[optB88-vdW on rev-vdW-DF2 geometries] bare (111)-oriented copper surface, ordered monolayer of the sulfonic acid C10H5F17O3S (R-SO3H → RSO3* + ½ H2, R = 1H,1H,2H,2H-perfluorodecyl), surface density 3.64 molecules per nm², 2 in each cell (remark: not checked against measurements): grafting energy per molecule from the vapour onto the ungrafted surface (favourable when negative) = -2.35 eV